## tetragonal (P42/nmc) HfO2 with La on 6.25% of the cation sites and F on 3.12% of the anion sites, stress-free, one quasi-random Hf30La2O62F2 cell
r²SCAN+rVV10 results
remark: not checked against measurements
shortest edge of the pseudocubic cell: 5.090 Å
middle edge of the pseudocubic cell: 5.106 Å
longest edge of the pseudocubic cell: 5.207 Å

## antipolar orthorhombic ZrO2 (space group Pbca) in which aluminum and yttrium substitute for 3.12% and 3.12% of the cations, respectively, and 1.56% of the oxygen sites are left empty to compensate, stress-free, one quasi-random Zr30AlYO63 cell
r²SCAN+rVV10 results
remark: not checked against measurements
shortest edge of the pseudocubic cell: 5.036 Å
middle edge of the pseudocubic cell: 5.091 Å
longest edge of the pseudocubic cell: 5.251 Å

## monoclinic (P21/c) HfO2 with Mn on 9.38% of the cation sites and compensating vacancies on 4.69% of the O sites, stress-free, one quasi-random Hf29Mn3O61 cell
DFT (LDA) results
remark: not checked against measurements
shortest edge of the pseudocubic cell: 5.069 Å
middle edge of the pseudocubic cell: 5.093 Å
longest edge of the pseudocubic cell: 5.233 Å

## P21/c ZrO2 with 9.38% of the cations replaced by Be, charge-balanced by O vacancies at 4.69% site concentration, stress-free, one quasi-random Zr29Be3O61 cell
DFT-r2SCAN results
remark: not checked against measurements
shortest edge of the pseudocubic cell: 5.157 Å
middle edge of the pseudocubic cell: 5.192 Å
longest edge of the pseudocubic cell: 5.335 Å

## ZrO2 + 6.25 at.% Sn (cation basis), orthorhombic Pbca, antipolar, stress-free, one quasi-random Zr30Sn2O64 cell
DFT (LDA) results
remark: not checked against measurements
shortest edge of the pseudocubic cell: 4.986 Å
middle edge of the pseudocubic cell: 5.030 Å
longest edge of the pseudocubic cell: 5.208 Å

## P21/c ZrO2 with 6.25% of the cations replaced by Ga, charge-balanced by O vacancies at 1.56% site concentration, clamped to the polar phase's (111) plane at +1% biaxial strain, in its own lowest orientation, one quasi-random Zr30Ga2O63 cell
DFT-r2SCAN results
remark: not checked against measurements
shortest edge of the pseudocubic cell: 4.961 Å
middle edge of the pseudocubic cell: 5.133 Å
longest edge of the pseudocubic cell: 5.291 Å

## tetragonal Hf0.25Zr0.75O2 in P42/nmc with non-compensating O vacancies at 6.25% of the O sites, stress-free, one quasi-random Zr24Hf8O60 cell
r²SCAN+rVV10 results
remark: not checked against measurements
shortest edge of the pseudocubic cell: 5.060 Å
middle edge of the pseudocubic cell: 5.069 Å
longest edge of the pseudocubic cell: 5.169 Å

## lanthanum–germanium co-doped tetragonal Hf0.5Zr0.5O2 (P42/nmc), on 12.5% and 6.25% of cation sites respectively, with 3.12% of O sites vacant as compensation, stress-free, one quasi-random Hf13Zr13La4Ge2O62 cell
DFT-PBEsol results
remark: not checked against measurements; the tetragonal cell is distorted, and is tetragonal only on average
shortest edge of the pseudocubic cell: 5.117 Å
middle edge of the pseudocubic cell: 5.164 Å
longest edge of the pseudocubic cell: 5.195 Å

## yttrium and niobium co-doped tetragonal-phase ZrO2 (P42/nmc), at 6.25% and 6.25% of cation sites, respectively, clamped to the polar phase's (001) plane at 0% biaxial strain, in its own lowest orientation, one quasi-random Zr28Y2Nb2O64 cell
DFT-r2SCAN results
remark: not checked against measurements
shortest edge of the pseudocubic cell: 5.080 Å
middle edge of the pseudocubic cell: 5.103 Å
longest edge of the pseudocubic cell: 5.293 Å

## antipolar orthorhombic (Pbca) ZrO2, clamped to the polar phase's (111) plane at +1% biaxial strain, in its own lowest orientation
DFT (LDA) results
remark: not checked against measurements
shortest edge of the pseudocubic cell: 5.018 Å
middle edge of the pseudocubic cell: 5.049 Å
longest edge of the pseudocubic cell: 5.233 Å

## Ba-doped tetragonal (P42/nmc) ZrO2 with Ba on 3.12% of cation sites and compensating vacancies on 1.56% of O sites, stress-free, one quasi-random Zr31BaO63 cell
DFT-PBEsol results
remark: not checked against measurements
shortest edge of the pseudocubic cell: 5.095 Å
middle edge of the pseudocubic cell: 5.095 Å
longest edge of the pseudocubic cell: 5.195 Å

## tetragonal (P42/nmc) HfO2 with Ca on 3.12% of the cation sites and compensating vacancies on 1.56% of the O sites, clamped to the polar phase's (001) plane at 0% biaxial strain, in its own lowest orientation, one quasi-random Hf31CaO63 cell
DFT-PBEsol results
remark: not checked against measurements
shortest edge of the pseudocubic cell: 5.021 Å
middle edge of the pseudocubic cell: 5.058 Å
longest edge of the pseudocubic cell: 5.232 Å